First-principles data

Within r²SCAN, Pd7SnP2Te2 (I4/mmm) is found to have a Bader volume averaged over Pd sites of 17.3 Å^3, a Bader volume averaged over Sn sites of 16.0 Å^3, a Bader volume averaged over P sites of 16.6 Å^3 and a Bader volume averaged over Te sites of 26.3 Å^3. Sc4RhAg (F-43m) was studied in r²SCAN, where its scandium 3d density of states at the Fermi energy per eV per scandium atom equals 0.99, its rhodium 4d density of states at the Fermi energy per eV per rhodium atom equals 0.19 and its silver 4d density of states at the Fermi energy per eV per silver atom equals 0.040. Within r²SCAN, Au2Sn (I4/mmm) is found to have a density of states at the Fermi level of 0.29 per eV per atom. Within r²SCAN, Nb2MnSi2 (C2/m) is found to have a ħω_p of 1.99 eV, an RMS Fermi velocity of 2.58 ×10⁵ m/s, a ρ0 × λ of 34.4 ×10⁻¹⁶ Ω m², a minimum unscreened plasma frequency of 1.87 eV, a maximum plasma energy ħω_p of 2.18 eV and a product of resistivity and electron mean free path along the most favourable axis of 29.7 ×10⁻¹⁶ Ω m². Within r²SCAN, Co2AuZn3 (Cmmm) is found to have a Co 3d orbital occupancy per atom of 7.9, a DOS-weighted average of E − EF over occupied Co 3d states of -2.26 eV, an Au 5d orbital occupancy per atom of 9.7, a DOS-weighted average of E − EF over occupied Au 5d states of -5.49 eV, a Zn 3d orbital occupancy per atom of 10 and a DOS-weighted average of E − EF over occupied Zn 3d states of -7.67 eV. Within r²SCAN, Sc6AuAs2Se3 (C2/m) is found to have a principal component of the electric field gradient at the arsenic site of -0.54 ×10²¹ V/m², an EFG asymmetry (As) of 0.47, an abs(CQ) for As of 4.08 MHz and a highest As NQR frequency of 2.12 MHz. Within r²SCAN, Ba2CuMoO6 (I4/mmm) is found to have an enthalpy of formation of -2.38 eV per atom. Within r²SCAN+rVV10, Pb2CdSnCl8 (P2/m) is found to have a Pb 6s orbital occupancy per atom of 2.0, a lead 6s band centre (filled states only, valence band top at zero) of -6.53 eV, a Pb 6p orbital occupancy per atom of 1.2, a Cd 4d orbital occupancy per atom of 10, a cadmium 4d band centre (filled states only, valence band top at zero) of -7.72 eV and a Sn 5s orbital occupancy per atom of 2.0. Within r²SCAN+rVV10, CsGaSe2-mC64 is found to have an enthalpy of formation of -1.18 eV per atom. Y(OH)2Cl (P2_1/m) was studied in r²SCAN+rVV10, where its effective hole mass along a direction 5° from the a axis equals 0.78 m0, its hole effective mass along b equals 3.5 m0 and its effective hole mass along a direction tilted 5° from the normal to the a–b plane equals 4.0 m0. Within r²SCAN, Ca11Si9As16 (P1) is found to have a minimum Si–As interatomic distance of 2.31 angstrom, a nearest-neighbour spacing d(Si–Si) of 2.32 angstrom and a minimum Ca–As interatomic distance of 2.92 angstrom. Mn3P (I-4) was studied in r²SCAN, where its imaginary dielectric function ε2 (interband only) at 3 eV equals 13 and its imaginary dielectric function ε2 (interband only) at 5 eV equals 7.8. Within HSE06, SrBiRuO6 (P-31c) is found to have a computed Eg of 2.07 eV. CaNiCu (Imma) was studied in r²SCAN, where its abs(CQ) for Ni equals 12.8 MHz, its highest Ni NQR frequency equals 6.45 MHz, its principal component of the electric field gradient at the copper site equals -5.45 ×10²¹ V/m², its EFG asymmetry (Cu) equals 0.22, its abs(CQ) for Cu equals 29.0 MHz and its highest Cu NQR frequency equals 14.6 MHz. AgGa3Al6 (Cmc2_1) was studied in r²SCAN, where its silver 4d density of states at the Fermi energy per eV per silver atom equals 0.056, its gallium 4s density of states at the Fermi energy per eV per gallium atom equals 0.074, its gallium 4p density of states at the Fermi energy per eV per gallium atom equals 0.30 and its aluminum 3p density of states at the Fermi energy per eV per aluminum atom equals 0.24. NaUGeO5 (C2/c) was studied in r²SCAN+U shifted to the HSE06 gap, where its refractive index at 589 nm for light polarized at 13° to a equals 1.84, its RI at 589 nm (along b) equals 1.85 and its refractive index at 589 nm at 11° to the c axis equals 1.91. lithium calcium phosphate (P31c) was studied in r²SCAN, where its electron DOS effective mass equals 0.60 m0, its electron effective density of states (Nc) at room temperature equals 1.2e+19 cm^-3, its splitting between the lowest and second-lowest conduction bands equals 0.77 eV, its effective mass (holes) equals 4.3 m0, its effective hole mass for density of states calculations equals 6.3 m0 and its NV (300 K) equals 4e+20 cm^-3. Within r²SCAN+SOC, CoNi (Pmmn) is found to have a m_orb(Co) for M ∥ c of 0.074 μ_B, a m_orb(Ni) for M ∥ c of 0.044 μ_B, a μ_orb of Co (spins ∥ b) of 0.074 μ_B and a μ_orb of Ni (spins ∥ b) of 0.044 μ_B. Within r²SCAN, K3MgH5 (I4/mcm) is found to have a Bader volume averaged over K sites of 22.6 Å^3, a Bader volume averaged over Mg sites of 7.1 Å^3 and a Bader volume averaged over H sites of 18.4 Å^3. Rb2KDyF6 (P21/c) was studied in r²SCAN, where its electron effective mass at 7° from c* equals 0.53 m0 and its electron effective mass perpendicular to that direction equals 0.54 m0. Pd3BiAs (Immm) was studied in r²SCAN, where its width of the hyperbolic frequency range equals 0.00 eV and its average interband dielectric loss factor ε″ over the 800–2500 nm band equals 50. Fr2LiPuBr6 (Fm-3m) was studied in r²SCAN+U, where its mean atoms-in-molecules (AIM) charge on Fr equals 0.87 e, its mean atoms-in-molecules (AIM) charge on Li equals 0.92 e, its mean atoms-in-molecules (AIM) charge on Pu equals 1.93 e and its mean atoms-in-molecules (AIM) charge on Br equals -0.77 e. Cu2MnS3 (Fdd2) was studied in r²SCAN, where its computed Eg equals 0.00 eV. Within r²SCAN, NaCa2TcN4 (Pmn2_1) is found to have a me* along b of 1.9 m0, a conduction-band effective mass along c of 2.1 m0 and an electron effective mass along a of 2.6 m0.